Computed values

When a neutral missing W atom (v_W) (site 2 of 2) in trigonal W2TiMoTe8 [P3m1] (36-atom cell, from the pure elements) is calculated with r2SCAN-L (remark: doubtful: it includes the strain energy of another functional's geometry), the formation energy is 2.88 eV. We ran DFT (PBEsol) on a neutral missing C atom (v_C) (site 2 of 2) in hexagonal Ti6TaAlC4 [P-6m2] (48-atom cell, from the pure elements) and found that its formation energy is 2.08 eV. We ran MACE-MPA-0 (machine-learned potential) on a neutral missing Ge atom (v_Ge) (site 2 of 3) in tetragonal La2PdCu3Ge4 [P-4m2] (30-atom cell, from the pure elements) and found that its formation energy is 1.23 eV. When a neutral missing Cu atom (v_Cu) in orthorhombic CuMnSnSe4 [Imma] (28-atom cell, from the pure elements) is calculated with DFT (r2SCAN) (remark: doubtful: it includes the strain energy of another functional's geometry), the formation energy is 0.45 eV. When a neutral missing B atom (v_B) (site 1 of 2) in monoclinic InAlB2N4 [Pm] (32-atom cell, from the pure elements) is calculated with DFT (PBEsol), the formation energy is 6.65 eV. We ran WC on a neutral As-on-Te antisite (As_Te) in monoclinic IrAsTe [P2_1/c] (24-atom cell, from the pure elements) (remark: doubtful: it includes the strain energy of another functional's geometry) and found that its formation energy is 0.49 eV. When a neutral Sn-on-C antisite in Ti3SnC [Cmcm] (30-atom cell, from the pure elements) is calculated with SevenNet-l3i5 (machine-learned potential), the formation energy is 5.15 eV. We ran DFT (LDA) on a neutral missing Zn atom (v_Zn) (next to 1 Ti, 6 Zn and 7 Zr) in orthorhombic Zr5TiZn6 [Cmmm] (36-atom cell, from the pure elements) (remark: doubtful: it includes the strain energy of another functional's geometry) and found that its formation energy is 2.00 eV. When a neutral Al-on-Mn antisite in MnGa4Al [I4/mcm] (24-atom cell, from the pure elements) is calculated with MS1 (remark: doubtful: it includes the strain energy of another functional's geometry), the formation energy is 0.71 eV. When a neutral missing Ag atom (v_Ag) (site 1 of 3) in orthorhombic Ba4Ag3Ga [Pmm2] (32-atom cell, from the pure elements) is calculated with hybrid DFT (HSE06) (remark: doubtful: it includes the strain energy of another functional's geometry), the formation energy is 0.64 eV. We ran PET-OMAD-S (machine-learned potential) on a neutral Se vacancy (site 1 of 2) in Cu5AsSe6 [C2/m] (36-atom cell, from the pure elements) and found that its formation energy is 1.06 eV. When a neutral Co-on-Ir antisite (Co_Ir) (next to 8 Ir and 5 Si) in orthorhombic Ir3CoSi2 [Pmc2_1] (24-atom cell, from the pure elements) is calculated with r2SCAN+rVV10 (remark: doubtful: it includes the strain energy of another functional's geometry), the formation energy is 0.15 eV. When a neutral missing S atom (v_S) (site 2 of 3) in a sheet of ZrReS4 (36-atom cell, from the pure elements) is calculated with DFT (r2SCAN), the formation energy is 2.84 eV. When a neutral Sc vacancy in ScRu2Ga2 [P4/mbm] (30-atom cell, from the pure elements) is calculated with DFT (r2SCAN) (remark: doubtful: the cell's symmetry or starting geometry may have kept it from a lower structure), the formation energy is 0.46 eV. We ran LAK on a neutral Ge-on-Si antisite (Ge_Si) (site 2 of 5) in trigonal GeSi11 [P31m] (36-atom cell, Ge-rich) (remark: doubtful: it includes the strain energy of another functional's geometry) and found that its formation energy is 0.18 eV. We ran DFT (PBEsol) on a neutral missing Al atom (v_Al) (site 5 of 5) in monoclinic In3Al5P6Sb2 [Cm] (48-atom cell, from the pure elements) and found that its formation energy is 4.22 eV. When a neutral As-on-Se antisite in Sc2AsSe [P4/mmm] (32-atom cell, from the pure elements) is calculated with DFT (r2SCAN), the formation energy is 0.39 eV. When a neutral La interstitial (La_i) in tetragonal La2Ni4P3 [I-4m2] (36-atom cell, from the pure elements) is calculated with AM05 (remark: doubtful: it includes the strain energy of another functional's geometry), the formation energy is 1.21 eV. We ran DFT (r2SCAN) on a neutral missing O atom (v_O) (site 3 of 3) in hexagonal tricalcium silicate [P6_3mc] (36-atom cell, from the pure elements) and found that its formation energy is 6.24 eV. We ran r2SCAN+D3(BJ) on a neutral Bi interstitial (Bi_i) in trigonal ZnBi2O6 [P-31m] (27-atom cell, from the pure elements) (remark: doubtful: the cells may differ in a second way, such as a distortion that only some of them made, so their differences needn't come from the stated change) and found that its formation energy is -3.25 eV. We ran DFT (PBEsol) on a neutral missing Si atom (v_Si) (next to 2 Ge and 2 Si) in monoclinic Ge2SiC [Pm] (24-atom cell, from the pure elements) and found that its formation energy is 1.01 eV. We ran DFT (r2SCAN) on a neutral missing Ga atom (v_Ga) in monoclinic MgGaSnN3 [Cc] (36-atom cell, from the pure elements) and found that its formation energy is 7.61 eV. When a neutral missing P atom (v_P) (next to 3 Al and 1 Ga) in trigonal InGa2Al3P6 [P3m1] (48-atom cell, from the pure elements) is calculated with DFT (PBEsol), the formation energy is 3.80 eV. When a neutral K-on-Ag antisite in Rb2KAg3Sb2 [R-3m] (32-atom cell, from the pure elements) is calculated with DFT (LDA), the formation energy is 0.27 eV.